Sn4Tl [R-3m, No. 166] (spin-orbit: if heavy) was studied in Eliashberg theory (on r2SCAN's linear response, with PBEsol's spin-orbit correction), where its superconducting temperature by isotropic Eliashberg theory in r2SCAN, with any correction for spin-orbit coupling equals 2.7 K, its superconducting temperature by anisotropic Eliashberg theory in r2SCAN, with any correction for spin-orbit coupling equals 2.8 K, its electron-phonon coupling λ in r2SCAN, with any correction for spin-orbit coupling equals 0.89, its logarithmic mean energy of the phonons that couple in r2SCAN, with any correction for spin-orbit coupling equals 5.3 meV, its Sommerfeld coefficient γ in r2SCAN, with any correction for spin-orbit coupling equals 9.55 mJ/(mol K²) and its London penetration depth without defects in r2SCAN, with any correction for spin-orbit coupling equals 81 nm.
Within isotropic Eliashberg theory in r2SCAN, BaNb3O6 [P-62m] (spin-orbit: if heavy) is found to have a superconducting temperature by isotropic Eliashberg theory in r2SCAN, with any correction for spin-orbit coupling of 0.0 K.
Within isotropic Eliashberg theory in r2SCAN, N2RhZr4 [I4/mmm, No. 139] (spin-orbit: if heavy) is found to have a superconducting temperature by isotropic Eliashberg theory in r2SCAN, with any correction for spin-orbit coupling of 8.7 K.
CoIrSi4 [I41/amd, No. 141] (spin-orbit: if heavy) was studied in Eliashberg theory (on r2SCAN's linear response, with PBEsol's spin-orbit correction), where its superconducting temperature by isotropic Eliashberg theory in r2SCAN, with any correction for spin-orbit coupling equals 3.7 K, its superconducting temperature by anisotropic Eliashberg theory in r2SCAN, with any correction for spin-orbit coupling equals 4.0 K, its electron-phonon coupling λ in r2SCAN, with any correction for spin-orbit coupling equals 0.66, its logarithmic mean energy of the phonons that couple in r2SCAN, with any correction for spin-orbit coupling equals 16.7 meV, its Sommerfeld coefficient γ in r2SCAN, with any correction for spin-orbit coupling equals 7.61 mJ/(mol K²) and its London penetration depth without defects in r2SCAN, with any correction for spin-orbit coupling equals 55 nm.
Within isotropic Eliashberg theory in r2SCAN, BY [P63/mmc, No. 194] (spin-orbit: if heavy) is found to have a superconducting temperature by isotropic Eliashberg theory in r2SCAN, with any correction for spin-orbit coupling of 3.8 K.
CsCl-type LaMg (spin-orbit: if heavy) was studied in isotropic Eliashberg theory in r2SCAN, where its superconducting temperature by isotropic Eliashberg theory in r2SCAN, with any correction for spin-orbit coupling equals 1.7 K.
B4Li2Mg [R-3m, No. 166] (spin-orbit: if heavy) was studied in isotropic Eliashberg theory in r2SCAN, where its superconducting temperature by isotropic Eliashberg theory in r2SCAN, with any correction for spin-orbit coupling equals 8.7 K.
Within Eliashberg theory (on r2SCAN's linear response, with PBEsol's spin-orbit correction), NbReSi [P-62m, No. 189] (spin-orbit: if heavy) is found to have a superconducting temperature by isotropic Eliashberg theory in r2SCAN, with any correction for spin-orbit coupling of 8.4 K, a superconducting temperature by anisotropic Eliashberg theory in r2SCAN, with any correction for spin-orbit coupling of 9.2 K, an electron-phonon coupling λ in r2SCAN, with any correction for spin-orbit coupling of 0.86, a logarithmic mean energy of the phonons that couple in r2SCAN, with any correction for spin-orbit coupling of 16.9 meV, a Sommerfeld coefficient γ in r2SCAN, with any correction for spin-orbit coupling of 9.08 mJ/(mol K²) and a London penetration depth without defects in r2SCAN, with any correction for spin-orbit coupling of 101 nm.
GaMoTc2 [Fm-3m, No. 225] (spin-orbit: if heavy) was studied in isotropic Eliashberg theory in r2SCAN, where its superconducting temperature by isotropic Eliashberg theory in r2SCAN, with any correction for spin-orbit coupling equals 1.3 K.
Within Eliashberg theory (on r2SCAN's linear response, with PBEsol's spin-orbit correction), Lu3BN [R-3m] (spin-orbit: if heavy) is found to have a superconducting temperature by isotropic Eliashberg theory in r2SCAN, with any correction for spin-orbit coupling of 0.4 K, a superconducting temperature by anisotropic Eliashberg theory in r2SCAN, with any correction for spin-orbit coupling of 0.7 K, an electron-phonon coupling λ of 0.40, a logarithmic mean energy of the phonons that couple of 21.6 meV, a Sommerfeld coefficient γ in r2SCAN, with any correction for spin-orbit coupling of 8.47 mJ/(mol K²) and a London penetration depth without defects in r2SCAN, with any correction for spin-orbit coupling of 67 nm.
Within isotropic Eliashberg theory in r2SCAN, C3OSc3Zr [Pmmm, No. 47] is found to have a superconducting temperature by isotropic Eliashberg theory in r2SCAN, with any correction for spin-orbit coupling of 0.3 K.
Within isotropic Eliashberg theory in r2SCAN, B8CrRu3 [Pmm2, No. 25] (spin-orbit: if heavy) is found to have a superconducting temperature by isotropic Eliashberg theory in r2SCAN, with any correction for spin-orbit coupling of 0.0 K.
Au2Pd5Ti [P4/mmm, No. 123] (spin-orbit: if heavy) was studied in Eliashberg theory (on r2SCAN's linear response, with PBEsol's spin-orbit correction), where its superconducting temperature by isotropic Eliashberg theory in r2SCAN, with any correction for spin-orbit coupling equals 0.0 K, its superconducting temperature by anisotropic Eliashberg theory in r2SCAN, with any correction for spin-orbit coupling equals 0.0 K, its electron-phonon coupling λ in r2SCAN, with any correction for spin-orbit coupling equals 0.21, its logarithmic mean energy of the phonons that couple in r2SCAN, with any correction for spin-orbit coupling equals 13.0 meV, its Sommerfeld coefficient γ in r2SCAN, with any correction for spin-orbit coupling equals 11.30 mJ/(mol K²) and its product of λ and the phonons' mean square energy equals 53 meV².
Within isotropic Eliashberg theory in r2SCAN, Cd3Mg2Ni3 [P4/mmm, No. 123] (spin-orbit: if heavy) is found to have a superconducting temperature by isotropic Eliashberg theory in r2SCAN, with any correction for spin-orbit coupling of 0.0 K.
C4Ti3W [C2/m, No. 12] (spin-orbit: if heavy) was studied in Eliashberg theory (on r2SCAN's linear response, with PBEsol's spin-orbit correction), where its superconducting temperature by isotropic Eliashberg theory in r2SCAN, with any correction for spin-orbit coupling equals 3.8 K, its superconducting temperature by anisotropic Eliashberg theory in r2SCAN, with any correction for spin-orbit coupling equals 3.9 K, its electron-phonon coupling λ in r2SCAN, with any correction for spin-orbit coupling equals 0.56, its logarithmic mean energy of the phonons that couple in r2SCAN, with any correction for spin-orbit coupling equals 32.4 meV, its Sommerfeld coefficient γ in r2SCAN, with any correction for spin-orbit coupling equals 8.51 mJ/(mol K²) and its London penetration depth without defects in r2SCAN, with any correction for spin-orbit coupling equals 48 nm.
N7Ti6Zr [R-3, No. 148] (spin-orbit: if heavy) was studied in isotropic Eliashberg theory in r2SCAN, where its superconducting temperature by isotropic Eliashberg theory in r2SCAN, with any correction for spin-orbit coupling equals 5.3 K.
Within Eliashberg theory (on r2SCAN's linear response, with PBEsol's spin-orbit correction), Hf5TiZr3 [P-62m, No. 189] (spin-orbit: if heavy) is found to have a superconducting temperature by isotropic Eliashberg theory in r2SCAN, with any correction for spin-orbit coupling of 0.5 K, a superconducting temperature by anisotropic Eliashberg theory in r2SCAN, with any correction for spin-orbit coupling of 0.6 K, an electron-phonon coupling λ in r2SCAN, with any correction for spin-orbit coupling of 0.45, a logarithmic mean energy of the phonons that couple in r2SCAN, with any correction for spin-orbit coupling of 13.8 meV, a Sommerfeld coefficient γ in r2SCAN, with any correction for spin-orbit coupling of 22.89 mJ/(mol K²) and a London penetration depth without defects in r2SCAN, with any correction for spin-orbit coupling of 76 nm.
C2HfN2Nb2Ti [P4/mmm, No. 123] (spin-orbit: if heavy) was studied in Eliashberg theory (on r2SCAN's linear response, with PBEsol's spin-orbit correction), where its superconducting temperature by isotropic Eliashberg theory in r2SCAN, with any correction for spin-orbit coupling equals 19.1 K, its superconducting temperature by anisotropic Eliashberg theory in r2SCAN, with any correction for spin-orbit coupling equals 19.5 K, its electron-phonon coupling λ in r2SCAN, with any correction for spin-orbit coupling equals 1.18, its logarithmic mean energy of the phonons that couple in r2SCAN, with any correction for spin-orbit coupling equals 22.0 meV, its Sommerfeld coefficient γ in r2SCAN, with any correction for spin-orbit coupling equals 15.58 mJ/(mol K²) and its London penetration depth without defects in r2SCAN, with any correction for spin-orbit coupling equals 43 nm.
Within isotropic Eliashberg theory in r2SCAN, Al4B6Ga [R-3m, No. 166] (spin-orbit: if heavy) is found to have a superconducting temperature by isotropic Eliashberg theory in r2SCAN, with any correction for spin-orbit coupling of 7.4 K.
Within isotropic Eliashberg theory in r2SCAN, N4Sc3Zr [Pm-3m, No. 221] (spin-orbit: if heavy) is found to have a superconducting temperature by isotropic Eliashberg theory in r2SCAN, with any correction for spin-orbit coupling of 0.0 K.
HfNbTe2Zr [I4mm, No. 107] (spin-orbit: if heavy) was studied in Eliashberg theory (on r2SCAN's linear response, with PBEsol's spin-orbit correction), where its superconducting temperature by isotropic Eliashberg theory in r2SCAN, with any correction for spin-orbit coupling equals 0.3 K, its superconducting temperature by anisotropic Eliashberg theory in r2SCAN, with any correction for spin-orbit coupling equals 0.4 K, its electron-phonon coupling λ in r2SCAN, with any correction for spin-orbit coupling equals 0.41, its logarithmic mean energy of the phonons that couple in r2SCAN, with any correction for spin-orbit coupling equals 14.0 meV, its Sommerfeld coefficient γ in r2SCAN, with any correction for spin-orbit coupling equals 8.05 mJ/(mol K²) and its London penetration depth without defects in r2SCAN, with any correction for spin-orbit coupling equals 73 nm.
Si2V [Fddd, No. 70] (spin-orbit: if heavy) was studied in isotropic Eliashberg theory in r2SCAN, where its superconducting temperature by isotropic Eliashberg theory in r2SCAN, with any correction for spin-orbit coupling equals 0.0 K.
Within Eliashberg theory (on r2SCAN's linear response, with PBEsol's spin-orbit correction), HfNNb [P4/mmm, No. 123] (spin-orbit: if heavy) is found to have a superconducting temperature by isotropic Eliashberg theory in r2SCAN, with any correction for spin-orbit coupling of 3.9 K, a superconducting temperature by anisotropic Eliashberg theory in r2SCAN, with any correction for spin-orbit coupling of 4.3 K, an electron-phonon coupling λ in r2SCAN, with any correction for spin-orbit coupling of 0.65, a logarithmic mean energy of the phonons that couple in r2SCAN, with any correction for spin-orbit coupling of 17.5 meV, a Sommerfeld coefficient γ in r2SCAN, with any correction for spin-orbit coupling of 5.45 mJ/(mol K²) and a London penetration depth without defects in r2SCAN, with any correction for spin-orbit coupling of 57 nm.
hcp Al [P63/mmc, No. 194] was studied in isotropic Eliashberg theory in r2SCAN, where its superconducting temperature by isotropic Eliashberg theory in r2SCAN, with any correction for spin-orbit coupling equals 0.8 K.
CoCuNi2Si4 [R-3m, No. 166] (spin-orbit: if heavy) was studied in isotropic Eliashberg theory in r2SCAN, where its superconducting temperature by isotropic Eliashberg theory in r2SCAN, with any correction for spin-orbit coupling equals 0.0 K.
Within isotropic Eliashberg theory in r2SCAN, N5Sc2TiYZr [R3m, No. 160] (spin-orbit: if heavy) is found to have a superconducting temperature by isotropic Eliashberg theory in r2SCAN, with any correction for spin-orbit coupling of 2.4 K.
Within isotropic Eliashberg theory in r2SCAN, CuS2 [Pa-3, No. 205] (spin-orbit: if heavy) is found to have a superconducting temperature by isotropic Eliashberg theory in r2SCAN, with any correction for spin-orbit coupling of 1.5 K.
HfRhSi [P-62m, No. 189] (spin-orbit: if heavy) was studied in Eliashberg theory (on r2SCAN's linear response, with PBEsol's spin-orbit correction), where its superconducting temperature by isotropic Eliashberg theory in r2SCAN, with any correction for spin-orbit coupling equals 1.3 K, its superconducting temperature by anisotropic Eliashberg theory in r2SCAN, with any correction for spin-orbit coupling equals 1.6 K, its electron-phonon coupling λ in r2SCAN, with any correction for spin-orbit coupling equals 0.51, its logarithmic mean energy of the phonons that couple in r2SCAN, with any correction for spin-orbit coupling equals 15.4 meV, its Sommerfeld coefficient γ in r2SCAN, with any correction for spin-orbit coupling equals 6.08 mJ/(mol K²) and its London penetration depth without defects in r2SCAN, with any correction for spin-orbit coupling equals 86 nm.
Within isotropic Eliashberg theory in r2SCAN, Sc2NbMo2C4H [R3m, No. 160] (spin-orbit: if heavy) is found to have a superconducting temperature by isotropic Eliashberg theory in r2SCAN, with any correction for spin-orbit coupling of 9.4 K.
full-Heusler Pd2SnY (spin-orbit: if heavy) was studied in Eliashberg theory (on r2SCAN's linear response, with PBEsol's spin-orbit correction), where its superconducting temperature by isotropic Eliashberg theory in r2SCAN, with any correction for spin-orbit coupling equals 6.3 K, its superconducting temperature by anisotropic Eliashberg theory in r2SCAN, with any correction for spin-orbit coupling equals 6.4 K, its electron-phonon coupling λ in r2SCAN, with any correction for spin-orbit coupling equals 2.01, its logarithmic mean energy of the phonons that couple in r2SCAN, with any correction for spin-orbit coupling equals 3.5 meV, its Sommerfeld coefficient γ in r2SCAN, with any correction for spin-orbit coupling equals 12.92 mJ/(mol K²) and its London penetration depth without defects in r2SCAN, with any correction for spin-orbit coupling equals 76 nm.
B2LiMg6 [P-6m2, No. 187] (spin-orbit: if heavy) was studied in isotropic Eliashberg theory in r2SCAN, where its superconducting temperature by isotropic Eliashberg theory in r2SCAN, with any correction for spin-orbit coupling equals 0.1 K.
Within Eliashberg theory (on r2SCAN's linear response, with PBEsol's spin-orbit correction), IrO3 [R-3c] (spin-orbit: if heavy) is found to have a superconducting temperature by isotropic Eliashberg theory in r2SCAN, with any correction for spin-orbit coupling of 0.7 K, a superconducting temperature by anisotropic Eliashberg theory in r2SCAN, with any correction for spin-orbit coupling of 0.7 K, an electron-phonon coupling λ of 0.40, a logarithmic mean energy of the phonons that couple of 38.5 meV, a Sommerfeld coefficient γ in r2SCAN, with any correction for spin-orbit coupling of 4.36 mJ/(mol K²) and a London penetration depth without defects in r2SCAN, with any correction for spin-orbit coupling of 96 nm.